Calculated properties

Compound, Symmetry, Case, Functional, Result
Ta2AgKSi4O14, "P21, No. 4", -, DFT (r2SCAN), calculated density 4.92 g/cc; decomposition energy ΔE_d (compound minus competing phases) 17 meV/atom; energy of cohesion 6.37 eV per atom
Ag2SeO3, "P21/c, No. 14", -, r²SCAN+rVV10, total magnetic moment per atom 0.00 Bohr magnetons per atom
Nb4Li2O11, "R3c, No. 161", -, hybrid DFT (HSE06), computed electronic band gap 4.78 eV
Be4ZnTe5, "R3m, No. 160", temperature: 300, hybrid DFT (HSE06), "lattice contribution to the thermal conductivity at 300 K, maximum over all directions (Boltzmann transport, HSE06) 32.53 W/mK; isotopically pure mean κ_L at 300 K (HSE06, BTE) 33.51 W/mK; relative contribution of four-phonon processes to the scattering of heat-carrying modes at 300 K, from the Boltzmann transport equation with HSE06 9.7 %; phonon mean free path at 50% cumulative lattice thermal conductivity at 300 K (BTE, HSE06) 107.9 nm; κ_lat (a axis, 300 K, HSE06 BTE) 32.53 W/mK; b-axis lattice thermal conductivity at 300 K (HSE06, phonon BTE) 32.53 W/mK"
HgGe5Si2SbAs, Imm2, -, "r²SCAN, with independent particles", imaginary part of the film's refractive index at 365 nm 2.31; refractive index n of the film at 365 nm 3.97
CaLa2ThB4O12, "P-1, No. 2", (110) surface plane, DFT (r2SCAN), E_surf 0.86 J/m²
Mo4W4V, "Fmmm, No. 69", -, "Eliashberg theory (on r²SCAN's linear response, with PBEsol's spin-orbit correction)", "Sommerfeld constant from r2SCAN with any spin-orbit coupling correction included 11.15 mJ/(mol K²); anisotropic Eliashberg Tc with the r2SCAN functional (incl. SOC correction, if any) 0.0 K; electron-phonon coupling constant λ 0.25; isotropic Eliashberg T_c 0.0 K; electron–phonon coupling constant times mean square phonon energy (r2SCAN, including any spin–orbit correction) 151 meV²; logarithmic average phonon frequency ω_log in r2SCAN, including any spin-orbit correction 22.4 meV"
B20 MnSi, -, -, DFT (PBEsol), modulus of elasticity in shear 152 GPa; E 369 GPa
Au2MgO4, "I41/a, No. 88", -, B3LYP, computed min. direct gap 3.31 eV; bandgap calculated with spin–orbit coupling (SOC) 3.15 eV; calculated density 9.18 g/cc; decomposition energy ΔE_d (compound minus competing phases) 42 meV/atom
Ti4ZrN4, "I4/m, No. 87", -, DFT (r2SCAN), ΔH_f -1.77 eV per atom
FeCo4Ni, P-6, -, DFT (r2SCAN), ΔH_f 0.03 eV per atom
Te8S, "C2, No. 5", -, r²SCAN+rVV10, calculated density 5.87 g/cc; decomposition energy ΔE_d (compound minus competing phases) 15 meV/atom; energy of cohesion 2.55 eV per atom